Calculated properties

free-standing (001) slab of monoclinic (P21/c) Hf0.5Zr0.5O2 with 6 cation layers, 2×1 cell with Hf and Zr in alternating planes, unpassivated surfaces, 1 Zn replacing Hf and 1 O vacancy per 53-Å² cell, dopants in the outer cation layer at the side with the lower vacuum level before doping
functional: r²SCAN+rVV10
remark: not checked against measurements
average effective coordination number of Zn: 3.3
average Zn bond length: 1.943 Å
average Bader effective charge of Zn: 1.29 e
shortest Zn–V_O distance: 3.04 Å
average bond vector change in regions remote from the dopants: 0.01 Å